Calculated properties

WPt6Ag (P4/mmm), Mg substituting for Ag, 1 in 4; PBEsol; electronic density of states near the Fermi level (within about 0.4 eV): 0.650 states/eV per atom
Au2In2BiSb (P-4m2, tetragonal), neutral vacancy on the indium sublattice (site 1 of 2), 24-atom simulation cell; PBEsol; electronic density of states near the Fermi level (within about 0.4 eV): 0.420 states/eV per atom
(110)-oriented IrGe surface (Pnma, orthorhombic), 9.0 Å thick; HSE03 (remark: doubtful: it includes the strain energy of another functional's geometry); surface energy: 2.0 J m⁻²
(010)-oriented Y2CrMnO6 surface (P2_1/c, monoclinic), 8.5 Å thick; HSEsol (remark: not the ground state); largest atomic spin magnetic moment: 3.438 Bohr magnetons
HfRh4NiZn2 (P4/mmm, tetragonal), neutral vacancy on the zinc sublattice (site 2 of 2), 32-atom simulation cell; PBEsol+DMFT; maximum PM-phase persistent d-shell moment: 0.600 Bohr magnetons; largest unscreened (instantaneous) d-shell local moment: 1.173 Bohr magnetons
(010)-oriented MnGa2O4 surface (C2/m, monoclinic), 6.0 Å thick; r2SCAN (remark: not the ground state); EA: 3.6 eV
Fe3Co2PtNi6 (P3m1); EAM (force field); K_0: 163 GPa
D022 TaPd3; r2SCAN; a: 3.893 Å; c: 8.012 Å; vs measured: a = 3.89 Å (TiAl3 type (DO22))
L12 CrPt3, gallium replacing chromium, 1 in every 8 substituted; PBEsol; electronic density of states near the Fermi level (within about 0.4 eV): 1.056 states/eV per atom; near-E_F spin polarization: 57.35 %; net spin magnetization integrated over the cell: 18.39 Bohr magnetons; largest atomic spin magnetic moment: 2.723 Bohr magnetons
MgCd4S3Te2 (I-4m2), (100) surface, 4.3 Å film; TM; ionisation energy: 5.5 eV
CrPd9Ag2 (P4/mmm); PBEsol (remark: not the ground state); a: 3.885 Å; c: 11.70 Å
TaCoNiAl (F-43m), Zr substituting for Ta, 1 in 8; PBEsol; a: 5.916 Å; average of the 8 shortest interatomic distances from the doping site: 2.641 Å; change in cell volume per atom: 0.960 %